Computed values

r²SCAN ΔSCF run on monoclinic HfO2(010) between TiN(001) electrodes, N atom (bonded to 6 Ti at 2.02 to 2.15 Å; 3.0 Å from the defect's centre; 2.1 Å into the electrode from the electrode's outer plane) at C on N's site (in the electrode's outer plane) in a stack (remark: atoms' shifts narrowly missed their lab check; one small model of the interface; the stack has a lower, rebuilt form) finished: ΔEB(N 1s) relative to the same atom in the defect-free system = -0.06 eV
optB88-vdW on rev-vdW-DF2 geometries run on clean Pt(111) single-crystal surface, ordered monolayer of the phosphonic acid C4H11O3P (R-PO(OH)2 → RPO3H* + ½ H2, R = butyl), 4.28 molecules per nm², 2 per cell (remark: not checked against measurements) finished: ΔE_rxn per molecule (vs uncoated surface + gas, negative if favourable) = -1.28 eV
r²SCAN+rVV10 run on single Ti adatom on the Zr(0001) surface (remark: this method missed its lab check on barriers; the slab's magnetism may be an artefact) finished: Ed (hopping, easiest direction) = 0.045 eV
PBEsol on HSE06 geometries run on baddeleyite (ZrO2), F–N complex (F_i–N_O), charge -1, spin 1/2, on the O site with 3 Zr at a mean 2.09 Å, about C1 symmetry, nucleus: O with 3 Zr at 2.05 to 2.11 Å, 2.45 Å from the atom with the most spin (remark: this charge is never the stable one; the sign means little, as η is near 1) finished: ¹⁷O CQ = 0.68 MHz